When an O atom (neighbours Ga at 1.81 Å (which has 4 O), Ga at 1.87 Å (4 O), In at 2.20 Å (6 O)) in indium gallium oxide (amorphous, 1 In per 2 Ga) (defect-free, quenched sample 6, 1 eV broadening, energy scale calibrated to ZnO's measured peak) is calculated with r2SCAN with a full core hole (remark: such values missed their lab check; a learned potential made the glass), the E_onset (O K-edge, σ = 0.25 Mb) is 532.48 eV, the centroid energy of the O K-edge absorption spectrum between 528 and 548 eV is 538.36 eV, the O K-edge NEXAFS peak position (1st of 3) is 534.1 eV, the energy of the 2nd of 3 peaks in the O K-edge XANES is 535.9 eV and the O K-edge absorption peak energy (3rd of 3 peaks) is 538.9 eV.

We ran CCSD(T)//ωB97X-D3(BJ) on the gas-phase dissociative ionization e⁻ + AsCl2(NHtBu) → AsCl(NHtBu)⁺ + Cl + 2 e⁻ (remark: not checked against measurements) and found that its thermochemical threshold at 0 K is 10.02 eV.

When the etch reaction CdF2(s) + 2 HBr(g) → CdBr2(g) + 2 HF(g) of bulk solid CdF2 (Fm-3m) is calculated with r2SCAN+rVV10, the net reaction energy per atom removed is 1.15 eV.

We ran PBEsol ΔSCF on r2SCAN+rVV10 geometries on a surface Ta atom (bonded to 5 N, and to N of the adsorbate; 0.5 Å below the adsorbate-free surface's top heavy atom; one of 3 alike) beside intact adsorbed benzotriazole on distorted cubic TaN(100) without adsorbates (coverage 0.65 per nm²) (remark: its lab check passed, but had no case like this; the thin slab distorts; the surface is metastable, as it has a lower form; the slab is probably too thin, so it may be 0.4 eV off) and found that its ΔBE(Ta 4f7/2) vs. the substrate peak is -0.16 eV.

When Ge-doped GaSb (F-43m, 6.25% of Ga sites substituted, 1.1×10²¹ cm⁻³) (periodic array of neutral dopants, at the undoped r2SCAN+rVV10 lattice, site symmetry -43m) is calculated with r2SCAN (remark: not checked against measurements), the mean NN distance d_NN of Ge is 2.691 Å, the displacement of the Ge atom from its ideal lattice site is 0.00 Å and the average nearest-neighbor distance of the replaced atom in the undoped crystal is 2.643 Å.

We ran PBEsol on HSE06 geometries on a Zn_Sn-H_i pair in rutile SnO2 (charge 0, spin 1/2, about C1 symmetry) and found that its net unpaired spin on all hydrogen atoms combined is 0.00 electrons, its net unpaired spin on all oxygen atoms combined is 1.03 electrons, its net unpaired spin on all tin atoms combined is -0.03 electrons and its net unpaired spin on all zinc atoms combined is 0.00 electrons.

When the etch step (*Si)(*SiH)SiF2 + HF(g) + HF(g) → (*Si)SiF3 + *SiH2 + HF(g) (HF breaking the Si-Si chain bond, with a second HF as the proton's relay; once the site has reacted with 1 HF) on Si(110), with one H on each top Si atom (1.25 nm² cell) is calculated with rev-vdW-DF2//r2SCAN+rVV10 (remark: not checked against measurements; other bonds change too), the energy of the separated products relative to the separated reactants is -0.58 eV, the ΔE (separated reactants → adsorbed products) is -0.87 eV and the desorption energy of the gas-phase product is 0.29 eV.

When an O atom (bonded to 1 In, 1 Ga and 1 Zn; 3.61 Å from the defect) at interstitial H (charge -1; as a hydroxyl; nearest metals Ga at 2.2 Å, Zn at 2.4 Å, Zn at 2.5 Å, Ga at 2.5 Å and Zn at 2.6 Å) in amorphous In-Ga-Zn oxide (In:Ga:Zn = 1:2:1) is calculated with LAK on r2SCAN geometries (remark: such values missed their lab check; a learned potential made the glass; metals trap two of the electrons, and in HSE06 such forms are almost never as stable as charge +1; includes a lasting rearrangement of the glass), the NQCC C_Q for ¹⁷O is 5.16 MHz.

When the etch step (*O)2SiF2 + HF(g) + NH3(g) → (*O)SiF3 + *OH + NH3(g) (HF breaking the Si-O back bond, with NH3 as the proton's relay) on amorphous SiO2 surface with an OH density of 4.1 nm⁻² (at a site where one Si atom starts bonded to F at 1.58, F at 1.58, O at 1.59, O at 1.61 Å, 1.45 nm² cell) is calculated with HSE06-D3(BJ)//r2SCAN+rVV10 (remark: r2SCAN+rVV10 missed its lab check on barriers; a barrierless path may exist; a higher saddle may lie on the way; one patch of a glass that a learned potential made; one site of one small amorphous model; the reference surface relaxed to a lower form; the saddle covers only a later part of the step; the surface is metastable, as it has a lower form), the E_a from the initial state of the path is 0.81 eV and the apparent activation barrier relative to the separated reactants is -1.04 eV.

When As on Si's site next to F on C's site in 4H-SiC (P63mc) (4H polytype, charge +1, spin 1/2, on the hexagonal site of Si and the quasi-cubic site of C, about C1 symmetry, nucleus: Si with 4 C at 1.88 to 1.90 Å, 2.96 Å from the atom with the most spin) is calculated with r2SCAN on HSE06 geometries, the Voronoi atomic spin population ρ is 0.024 electrons.

When an ordered monolayer of the thiol C12H23F3S (R-SH → RS* + H*, R = 12,12,12-trifluorododecyl, H* on a surface anion) on bare α-Al2O3(0001) (3.83 molecules per nm², 3 per cell) is calculated with BEEF-vdW on rev-vdW-DF2 geometries (remark: this kind of calculation missed its lab check; such changes were mostly too negative; protons moved, so the layer isn't quite the equation's product; includes a rearrangement of the surface; a surface atom has sunk, which raises the work function, and another form may be as low), the work function change upon coating (vacuum level shift, no band bending) is 1.99 eV.

When the reaction of HF with Si(OH)2-O in the Si(OH)2O(SiH2O)3 ring (cluster model of SiO2) in aqueous solution, breaking the Si-O bond (3 further explicit waters, etchant at 1 mol/L, an alternative to the lowest path found, associative path) is calculated with LC-ωPBE-D3(BJ)/SMD//B3LYP-D4 (remark: this method missed its lab check), the maximum Gibbs energy rise from the reactants or any minimum to a later transition state at 25 °C is 56.8 kJ/mol.